{"formula": "Si(100)(2×1) with two Cl atoms per dimer (one on each Si)", "case": "etch step Cl2(g) → Cl (on the site's neighbour Si) + Cl (on the site's own Si), with the surface's Si-Si parted (the first reaction of Cl2 near the Si-O back bond of (*O)(*Si)(*SiCl)SiCl; O inserted in one of its back bonds), A_cell = 1.18 nm²", "xc": "HSE06-D3(BJ)//r2SCAN+rVV10", "remark": "not checked against measurements", "adsorption energy ΔE_ads of the unreacted species (more negative = more strongly bound) [eV]": -0.21, "ΔE_rxn from isolated reactants to product [eV]": -2.28}
{"formula": "the aqueous cleavage of the Si-O bond of Si(OH)F2-OSiH3 (a cluster model of SiO2) by HF2⁻", "case": "2 further explicit waters, etchant at 1 mol/L, associative path", "xc": "PBE0-D3(BJ)/SMD//B3LYP-D4", "remark": "this method missed its lab check", "ΔG of the reactant complex vs. separated reactants (25 °C) [kJ mol⁻¹]": 10.6, "free energy of the Si–F bond-forming transition state TS1 relative to the isolated reactants at 25 °C [kJ mol⁻¹]": 23.1, "free energy of intermediate 1 (adduct) at 25 °C with respect to the separated reactants [kJ mol⁻¹]": -3.4, "relative Gibbs energy of TS2 at 25 °C (forming Si–F bond, 3 H transfers, separated reactants = 0) [kJ mol⁻¹]": 36.9, "ΔG(separated reactants → adduct Int2) at 25 °C [kJ mol⁻¹]": -11.8, "ΔG(TS3, 3 H transfers) vs. separated reactants at 25 °C [kJ mol⁻¹]": 20.3}